- trigonal Ge₂SbAsTe₅ (space group P3m1), I-for-Te substitution (ITe) (next to 3 Ge and 3 Sb), 5% I doping: rev-vdW-DF2 lattice constant a 4.241 Å, lattice constant c 16.76 Å, mean distance from the doped site to its 6 nearest neighbours 3.209 Å, change in volume per atom 0.511 %
- orthorhombic In₃AlAs₃Bi (space group Amm2), Se-for-Bi substitution (SeBi), 1 out of 4: r²SCAN lattice constant a 4.328 Å, lattice constant b 8.696 Å, lattice constant c 12.30 Å, mean distance from the doped site to its 4 nearest neighbours 2.702 Å, change in volume per atom -1.123 %
- rhombohedral Zr₂CSe (space group R3̄m), Hf-for-Zr substitution (HfZr), 1 out of 14: GGA-PBEsol lattice constant a 3.449 Å, lattice constant c 18.74 Å, mean distance from the doped site to its 3 nearest neighbours 2.288 Å, change in volume per atom -0.147 %
- rhombohedral GeSb₂STe₃ (space group R3m): r2SCAN+rVV10 lattice constant a 4.152 Å, lattice constant c 41.00 Å
- orthorhombic FeTaSc (space group Fmmm): GGA-PBEsol lattice constant a 5.417 Å, lattice constant b 8.214 Å, lattice constant c 8.872 Å, density 9.481 g/cm³, mean distance to the nearest neighbour 2.585 Å, shortest distance between two atoms 2.545 Å
- tetragonal RuLaSi (space group P4/nmm), Fe-for-Ru substitution (FeRu), 1 out of 8: GGA-PBEsol lattice constant a 4.193 Å, lattice constant c 7.018 Å, mean distance from the doped site to its 4 nearest neighbours 2.346 Å, change in volume per atom -0.891 %
- BaPS3 (space group P21/c), Ge substituting for P, 25% Ge: GGA-PBEsol lattice constant a 6.625 Å, lattice constant b 7.741 Å, lattice constant c 11.84 Å, mean distance from the doped site to its 4 nearest neighbours 2.249 Å, change in volume per atom 1.379 %
- rhombohedral Al₂GaInO₆ (space group R3), Sn-for-Al substitution (SnAl) (site 2 of 2), 1 out of 8: GGA-PBE lattice constant a 5.151 Å, lattice constant c 13.68 Å, mean distance from the doped site to its 6 nearest neighbours 2.132 Å, change in volume per atom 3.506 %
- TaMoS4 (space group P-6m2), As substituting for S (next to 3 Ta), 25% As: PBE+D3(BJ) lattice constant a 3.134 Å, lattice constant c 12.71 Å, mean distance from the doped site to its 3 nearest neighbours 2.783 Å, change in volume per atom -0.110 %
- rhombohedral GaInPAs (space group R3m), Cd-for-Ga substitution (CdGa), 14.3% Cd doping: GGA-PBE lattice constant a 4.150 Å, lattice constant c 20.44 Å, mean distance from the doped site to its 4 nearest neighbours 2.628 Å, change in volume per atom 1.266 %
- trigonal AlTi₄CN₂ (space group P3m1), Mn-for-Ti substitution (MnTi) (site 6 of 8), 4.17% Mn doping: GGA-PBEsol (remark: doubtful) lattice constant a 2.996 Å, lattice constant c 23.14 Å, mean distance from the doped site to its 6 nearest neighbours 2.086 Å, change in volume per atom -0.444 %
- Li2AgNbS4 (space group P-42m): GGA-PBEsol lattice constant a 6.053 Å, lattice constant c 5.806 Å
- Ba2FeNbO6 (space group P4/mmm), N substituting for O (next to 2 Nb), 8.33% N: GGA-PBEsol lattice constant a 4.030 Å, lattice constant c 7.964 Å, mean distance from the doped site to its 2 nearest neighbours 1.958 Å, change in volume per atom -1.808 %
- MoSeTe (space group Cm): rev-vdW-DF2 lattice constant a 27.91 Å, lattice constant b 3.417 Å, lattice constant c 5.909 Å, β of the conventional cell 102.0 °
- monoclinic PbIn (space group C2/m): GGA-PBEsol lattice constant a 5.930 Å, lattice constant b 3.441 Å, lattice constant c 5.820 Å, density 9.525 g/cm³, mean distance to the nearest neighbour 3.381 Å, β of the conventional cell 109.0 °
- c-boron monoarsenide, S-for-As substitution (SAs), 1 out of 16: GGA-PBEsol lattice constant a 4.756 Å, mean distance from the doped site to its 4 nearest neighbours 1.996 Å, change in volume per atom -1.143 %